First-principles data

crystal	theory	remark	energy change of the surface reaction, each species adsorbed on its own [eV]
reaction Ru(MeCp)* + O* → Ru(cyclo[C(CH2)CHCHCHCH])* + OH* on Ru(0001)	RPBE//rev-vdW-DF2	this method puts whole depositions too far uphill	1.14
bond scission of adsorbed MoOF₃ that gives MoF₃* and O* on molybdenum (111)	r2SCAN+rVV10//rev-vdW-DF2	this method puts whole depositions too far uphill	-0.33